First-principles data

ordered Sc<sub>0.5</sub>Ga<sub>0.5</sub>N [P3m1, no. 156] by LDA → calculated energy gap 2.27 eV
Ag3In4Sb [Pm] by PBE+D3(BJ) → density of electronic states g(E) within roughly 0.2 eV on either side of the Fermi level 0.350 states/eV per atom